DFT results

1. amorphous InGaZnO_x (In/Ga/Zn molar ratio 5/1/3), O atom (bonded to 2 In and 2 Zn; 2.90 Å from the defect) at interstitial H (charge -1; as a hydroxyl; nearest metals Zn at 2.4 Å, In at 2.6 Å, Zn at 2.6 Å, In at 2.7 Å and Zn at 2.9 Å): DFT (r2SCAN) (remark: such values missed their lab check; a learned potential made the glass; it may ionize in a larger cell; metals trap two of the electrons, and in HSE06 such forms are almost never as stable as charge +1; includes a lasting rearrangement of the glass) ¹⁷O quadrupolar coupling constant C_Q -2.04 MHz, quadrupole asymmetry parameter η 0.78
2. fluorinated β-Ga$_{2}$O$_{3}$(010) with 11.6×10¹⁴ F/cm², reaction Ga(Me2amd)2* + F* + H(Me2amd)(g) → Ga(Me2amd)3* + HF(g) (Me2amd = N,N'-dimethylacetamidinate) at a top Ga atom (originally bonded to 3 F and 2 O), 1.37 nm² cell: r2SCAN+rVV10 (remark: not checked against measurements; a state is an ion pair, not a neutral adsorbed molecule; a state may be metastable; the surface is metastable, as it has a lower form) reaction energy for uptake of the ligand 0.66 eV
3. monolayer SnS2 on a polar monolayer of α-In2Se3-type Ga2S3, 1×1 on 1×1 cells, the polar layer strained to fit, the polar layer's dipole away from SnS2, which lies on its sixfold side: HSE06-D3(BJ) on r2SCAN+rVV10 geometries (remark: not checked against measurements) vacuum-to-vacuum electrostatic potential step (top minus bottom) -1.606 V
4. AlMeCl2 adsorbed on a free monolayer of MoS2, coverage 0.72 per nm², intact: HSE06-D3//r2SCAN+rVV10 (remark: not checked against measurements; counts from the monomer, though the vapour can be largely dimers) ΔE$_{ads}$ (negative means binding) -0.95 eV
5. a-Al$_{2}$O$_{3}$ on a-InGa$_{3}$Zn$_{2}$O$_{8}$, In atom (bonded to 6 O at 2.09 to 2.38 Å; 6.5 Å into the amorphous InGa3Zn2O8 from the interface) in a stack: HSE06 ΔSCF (remark: atoms' shifts narrowly missed their lab check; one small model of the interface) E$_{B}$ − ⟨E$_{B}$⟩ for In 3d (average taken inside the amorphous InGa$_{3}$Zn$_{2}$O$_{8}$) 0.36 eV
6. argutite (germanium dioxide), Ge vacancy, charge -2, spin 1, about Ci symmetry, nucleus: Ge with 6 O at 1.85 to 1.90 Å, 1.9 Å from the atom with the most spin, mean of 2 alike: r2SCAN on HSE06 geometries ⁷³Ge quadrupolar coupling constant 12.1 MHz, spin density integrated over the atom's Voronoi cell -0.009 electrons
7. SiMe3Cl adsorbed on fluorinated bixbyite Y2O3(111), with 3.1 bridging F per nm², coverage 0.52 per nm², intact: HSE06-D3//r2SCAN+rVV10 (remark: not checked against measurements; at best metastable, as a reacted form is lower in r2SCAN+rVV10) ΔE$_{ads}$ (negative means binding) -1.14 eV
8. one Rh atom on free-standing monolayer 1H-MoS2 with O in place of one S of the upper face: RPBE on r2SCAN+rVV10 geometries (remark: not checked against measurements) out-of-plane diffusion barrier across the sheet from the top side, from the landing site 3.66 eV, E$_{a}$ for penetration of the sheet from below, from the landing site 4.08 eV
9. α-alumina, Be dopant on an Al site, charge +3, Be relaxed off the site: DFT (r2SCAN) shortest Be–O distance among the neighbors of Be and of its initial site 1.56 Å, radial force constant for the shortest Be–O contact (counting O atoms neighbouring Be or its unrelaxed site) 10.7 eV/Å², beryllium–oxygen separation (2nd closest O atom neighbouring Be or its initial position) 1.58 Å, k$_{stretch}$(Be–O) for the 2nd nearest O neighbouring Be or its starting site 8.7 eV/Å², beryllium–oxygen separation (3rd closest O atom neighbouring Be or its initial position) 1.65 Å, stretching constant k(Be–O) for the 3rd nearest O among atoms neighboring Be or its starting site 4.5 eV/Å²
10. gaseous HfCl3(acac), name: (acetylacetonato)trichlorohafnium: binary-encounter-Bethe (BEB) theory on Hartree-Fock orbitals with an ωB97M-V threshold (remark: not checked against measurements; Hartree-Fock's electronic state may differ from DFT's) electron-impact total ionization cross section (TICS) at 70 eV 25.2 Å², electron-impact total ionization cross section (TICS) at 100 eV 24.9 Å², electron-impact total ionization cross section (TICS) at 200 eV 20.0 Å², electron-impact total ionization cross section (TICS) at 500 eV 11.9 Å², electron-impact total ionization cross section (TICS) at 1000 eV 7.25 Å²
11. a shorted capacitor of wurtzite Al0.67Sc0.33N (0001) between Re(0001) electrodes, 8 cation planes thick, ordered alloy with zigzag chains of the rarer cation, hcp Re strained to fit the film, abrupt single-domain model: RPBE on r2SCAN+rVV10 geometries (remark: the same calculation in r2SCAN+rVV10 missed its lab check; includes any change in the interface's bonding) n-type SBH difference between polarization states (away from minus toward the electrode) -0.13 eV
12. hydrogenated amorphous silicon carbide (SiC:H) with 42% H (modelled as Si40C44H60), reaction Si-Si + HF → Si-F + H-Si of one molecule with one Si-Si bond, at one 2.48 Å bond picked as typical, with the attacked Si bonded to 3 C and 1 Si, and the leaving Si to 3 C and 1 Si at angles of 99°, 107° and 110° to the bond: PBE0-D3(BJ) on r2SCAN+rVV10 geometries (remark: barely checked against measurements; the glass is a bond-switching model; other bonds change too; probably about 0.2 eV too low, to judge by coupled cluster on molecules; the highest of 2 saddles) relative TS energy ΔE$_{TS}$ (w.r.t. the gas-phase reactant and guest-free glass) 1.89 eV, activation energy relative to the molecule's lowest-energy state next to the bond 2.21 eV
13. SiC (silicon carbide) (space group P6$_{3}$mc), glide on (0001) with slip vector 1/3[2$\bar{1}$$\bar{1}$0], 4H polytype, in the shuffle set, with 2×10²⁰ free holes per cm³: PBEsol on r2SCAN geometries (remark: not checked against measurements) unstable SFE with out-of-plane relaxation only 3861 mJ/m²
14. gaseous SiBr(NMe2)2, name: bromobis(dimethylamido)silicon: ωB97M-V//ωB97X-D3(BJ) Si 3p component of the MO hosting the attached electron after geometry relaxation of the anion 34 %, Si 3s component of the MO hosting the attached electron after geometry relaxation of the anion 23 %, Br 4p component of the MO hosting the attached electron after geometry relaxation of the anion 18 %, N 2p component of the MO hosting the attached electron after geometry relaxation of the anion 15 %, √⟨r²⟩ of the excess-electron orbital at the anion's equilibrium structure 2.1 Å
15. bare CoSi2(111), ending in a Si-Co-Si trilayer, Br atom (bonded to Si and Co of the surface) of reacted HBr (split into Br (on Co and Si) and H (on Co)), coverage 0.91 per nm²: RPBE ΔSCF on r2SCAN+rVV10 geometries (remark: its lab check passed, but had no case like this; other products may be lower) Br 3d5/2 binding energy (referenced to the Fermi level, calibrated to one measured line) 69.04 eV
16. 3-layer stack of MoSi2N4 in AbBcBbA BcCaCcB CaAbAaC stacking, sites lettered from the bottom, anions in capitals: HSE06 on r2SCAN+rVV10 geometries (remark: not checked against measurements) contribution of layer 2 from the bottom to the conduction band minimum 0.00 %, contribution of layer 3 from the bottom to the conduction band minimum 100 %